## monoclinic zirconium dioxide, (F_O–H_i) defect complex, charge +1, spin 1/2, on the O site with 3 Zr at a mean 2.09 Å, about C1 symmetry, nucleus: Zr with 7 O at 2.08 to 2.25 Å, 3.25 Å from the atom with the most spin
DD-PBE0 on HSE06 geometries results
remark: not checked against measurements; this charge is never the stable one
⁹¹Zr quadrupole coupling constant C_Q: -14.9 MHz

## In-Ga-Zn oxide (amorphous, 5:1:6 metal atomic ratio), Zn atom (bonded to 4 O at 1.94 to 1.99 Å), pristine, quenched model 2
HSE06 on r²SCAN geometries results
remark: such values missed their lab check; a learned potential made the glass
⁶⁷Zn NMR quadrupolar coupling parameter C_Q: 17.7 MHz

## amorphous MoO3 with 4.1 OH/nm² (model of the native oxide on Mo), reaction O-H* + HfCl4 → O-HfCl3* + HCl at a full inhibitor layer of aniline (bound by aniline + OH* → C6H6N* + H2O; 2.7 per nm²), less one molecule per cell,, 1.46 nm² supercell
optB88-vdW//r²SCAN+rVV10 results
remark: not checked against measurements; from a constrained structure, not a true saddle; one patch of a glass that a learned potential made
E_TS − E(separated reactants): -0.89 eV
activation energy E_a referenced to the adsorbed state: 0.52 eV
change in transition-state energy due to the inhibitor (inhibited − uninhibited, most favorable site on each): -0.23 eV

## amorphous HfO2 film surface with an areal OH density of 6.7/nm², tetrakis(dimethylamido)hafnium adsorbed on a full inhibitor layer of pivalic acid (bound by tBuCOOH + OH* → C5H9O2* + H2O; 3.3 per nm²), 1.19 nm² supercell
transition-state theory on r²SCAN+rVV10 results
remark: not checked against measurements; one patch of a glass that a learned potential made; with estimated vibrations
common logarithm of k_des in s⁻¹ for the molecularly adsorbed species leaving intact at 150 °C: 12.8